At the RPBE on r2SCAN+rVV10 geometries level, a shorted capacitor of wurtzite Al0.67Sc0.33N (0001) between Mo(110) electrodes (8 cation planes thick, ordered alloy with zigzag chains of the rarer cation, bcc Mo strained to fit the film, abrupt single-domain model, with Ru in place of the metal of the electrode's first plane at its top interface, at the top electrode) (remark: the same calculation in r2SCAN+rVV10 missed its lab check; an electrode reconstructed; includes any change in the interface's bonding) shows a ferroelectric modulation of the electron barrier height (polarisation away from minus towards the electrode) of 0.22 eV.
According to PBEsol ΔSCF on HSE06 geometries, an O atom (bonded to 1 Ga at 1.85 Å, 1 Zn at 2.02 Å and 2 In at 2.25 to 2.27 Å; 2.3 Å from the defect's centre; 3.2 Å into the amorphous InGaZn4O7 from the interface) at a Zn vacancy with added H (charge -1; 1.4 Å into the amorphous InGaZn4O7 from the interface) in a stack of a-HfO2-coated a-InGaZn4O7 (remark: atoms' shifts narrowly missed their lab check; one small model of the interface; includes a wider rearrangement of the stack; the passivant doesn't stay bonded at the defect) has an oxygen 1s binding energy minus its average over the interior of the amorphous InGaZn4O7 lacking the defect of 0.08 eV, an O 1s initial-state shift with respect to the average binding energy in the interior of the amorphous InGaZn4O7 without the defect of -0.06 eV and a screening contribution to the O 1s binding-energy shift with respect to the average inside the a-InGaZn4O7 without the defect of 0.14 eV.
At the r2SCAN+rVV10 level, a surface Zn atom (bonded to 4 O; 1.2 Å below the adsorbate-free surface's top heavy atom; one of 2 alike) beside the adsorbed product of the step O-H* + O-InMe2* → (O)2InMe* + CH4 (earlier: InMe3 binds at O-H and loses Me as CH4) on hydroxylated wz-ZnO(0001) (5.6 μ-OH nm⁻²) (coverage 0.92 × 10¹⁴ cm⁻²) (remark: the slab has an unscreened polarization field; the product may have lower forms) shows a distance from Zn to its nearest bonded O neighbour of 1.98 Å and a longest Zn–O bond length of 2.09 Å.
According to r2SCAN+rVV10, a shorted capacitor of polar (Pca21) ZrO2 (001) between Mo(110) electrodes (8 cation planes thick, bcc Mo strained to fit the film, abrupt single-domain model, polarization counted from cubic fluorite, with 1/2 O removed and 1/2 F added for each outermost cation at its top interface, polarized toward the top interface) (remark: not checked against measurements; includes any change in the interface's reconstruction) has an energy change from the stoichiometric interface (relative to O2 and F2 at 0 K, uncorrected) of 0.03 eV per O replaced.
At the r2SCAN level, an In atom (bonded to 6 O at 2.09 to 2.49 Å) in amorphous ternary oxide containing indium and zinc in a mole ratio of 5 to 1 (defect-free quenched configuration #5) (remark: such values missed their lab check, which had only other elements; a learned potential made the glass) shows a ¹¹⁵In nuclear quadrupole coupling constant (C_Q) of -183 MHz and an asymmetry parameter η of the electric field gradient tensor of 0.02.
At the RPBE//rev-vdW-DF2 level, the reaction 12/13 ZrAl3(s) + AlH3(N(CH3)3)(g) → 9/13 Al4C3(s) + AlN(s) + 12/13 ZrC(s) + 6 H2(g) (remark: this method missed its lab check, putting depositions too far uphill) shows a reaction energy without zero-point or thermal corrections of -1.30 eV, a Gibbs free energy change at 200 °C for gaseous reactants and products each at 1 bar of -4.87 eV, a Gibbs free energy change at 300 °C for gaseous reactants and products each at 1 bar of -5.40 eV and a Gibbs free energy change at 400 °C for gaseous reactants and products each at 1 bar of -5.94 eV.
At the DD-r2SCAN + one-dimensional multiphonon theory with HSE06 coupling level, a vacancy–P defect pair (V_Ga–P_N) in hexagonal gallium mononitride (total spin moment of 0 μB in the -1 charge state and 1 μB in the -2 charge state) (remark: the same atoms are lower as another defect; a lower electronic state was found; such values missed their lab check badly, and real capture can be far faster) shows a σn(T = 300 K) for direct multiphonon capture of an electron at a defect of charge -1 of 2.3e-18 cm².
According to PBE0-D3(BJ) on r2SCAN+rVV10 geometries, one Kr atom in InGaZnO4 in the amorphous state (lowest-energy site in one cell, centered 2.12 Å from the nearest atom of the pristine glass, shortest contact Kr–Zn 2.74 Å) (remark: not checked against measurements; a learned potential made the glass; bonds of the glass change) has a binding energy of the dissolved species in the host (free gas as zero, negative if bound) of 1.08 eV.
According to LAK with a full core hole on r2SCAN geometries, an O atom (neighbours Ga at 1.80 Å (which has 4 O), Ga at 1.85 Å (4 O), In at 2.39 Å (6 O)) in amorphous In-Ga oxide (In:Ga = 1:2) (defect-free, quenched sample 6, 1 eV broadening, energy scale calibrated to ZnO's measured peak) (remark: such values missed their lab check; a learned potential made the glass) has an O K-edge XANES onset energy at σ = 0.25 Mb of 532.22 eV, an E_centroid (O K-edge XAS, 528–548 eV) of 538.30 eV, an O K-edge XAS peak position (1st of 3 peaks) of 534.5 eV, an O K-edge absorption peak energy (2nd of 3 peaks) of 541.8 eV and an E_peak (O K-edge absorption, peak 3 of 3) of 545.3 eV.
At the HSE06 level, a near-interfacial C DB (three back bonds to Si) with added Br in a stack of SiO2 on {0001}-oriented 4H-SiC (interface 2 (SiO2 on the carbon face, (000-1), of 4H-SiC), 0.9 Å into the 4H-SiC) (remark: one site in one model; a lower structure may be missing; its depth differs with its charge; this method missed its lab check) shows a defect level (+1/0) above EV of 4H-SiC of 0.01 eV.
At the RPBE//rev-vdW-DF2 level, HCOOH* → HCO* + OH* on CH2CHCH2-precovered Ru(0001) (2.9 CH2CHCH2/nm²) (simulation cell of 1.02 nm² in the surface plane) (remark: any barrier to entering the layer is left out) shows an energy of the activated complex relative to the reactant in the gas phase of 0.49 eV.
At the r2SCAN level, an O atom (bonded to 2 Ga and 1 Zn at 1.81 to 2.01 Å) in amorphous ternary oxide containing gallium and zinc in a mole ratio of 5 to 1 (defect-free quenched configuration #5) (remark: such values missed their lab check; a learned potential made the glass) shows a nuclear quadrupole coupling constant C_Q of ¹⁷O of 5.23 MHz and an asymmetry parameter η of the electric field gradient tensor of 0.51.